Calculated properties

formula  case  theory  remark  initial-state In 1s binding-energy shift (relative to its element's mean in the defect-free film) [eV]  initial-state In 1s binding-energy shift (relative to the same atom without the defect) [eV]
non-crystalline InGaZnO$_4$  In atom (bonded to 6 O; 3.78 Å from the defect) at interstitial H (charge -1; as H on metal; nearest metals Ga at 1.6 Å, Ga at 2.1 Å, Zn at 3.3 Å, In at 3.3 Å and Ga at 3.3 Å)  r2SCAN meta-GGA  not checked against measurements; a learned potential made the glass; usually not the lowest form at this charge; without the cell's charged background, about 0.2 eV higher per unit of positive charge; with the core hole its sign may differ  -0.19  0.07